compound; symmetry; method; intensity reflection coefficient at 450 nm [%]; intensity reflection coefficient at 550 nm [%]; intensity reflection coefficient at 633 nm [%]; intensity reflection coefficient at 650 nm [%]
nickel copper silicide Ni6Cu5Si; Cmmm; DFT (r2SCAN); 53; 60; 64; 65
Zr-Pt-Ag compound ZrPt2Ag; I4/mmm; DFT (r2SCAN); 56; 54; 53; 53
La2NiIr3Sb4; P-4m2; DFT (r2SCAN); 39; 40; 42; 42
Y-Pd-Zn compound YPd3Zn9; C2/m; DFT (r2SCAN); 52; 66; 73; 74
Ba-In-Ga-Sn compound Ba2InGa4Sn3; P-4m2; DFT (r2SCAN); 62; 62; 57; 56
iridium palladium antimonide IrPdSb; P21/m; DFT (r2SCAN); 54; 57; 55; 56
Ca3AuIn3Si2; P-62m; DFT (r2SCAN); 58; 61; 56; 54
Sr2Ag3Ga; Pmm2; DFT (r2SCAN); 64; 61; 58; 58
Y-Mg-Sn compound YMgSn; I4/mmm; DFT (r2SCAN); 43; 47; 44; 43
Hf-Rh-Zn compound Hf3RhZn2; P4/mmm; DFT (r2SCAN); 51; 58; 61; 62
Mo-Pd-Cu compound MoPd9Cu2; P4/mmm; DFT (r2SCAN); 66; 65; 68; 68
alpha-Mn-type Hf5Re24; -; DFT (r2SCAN); 58; 60; 61; 60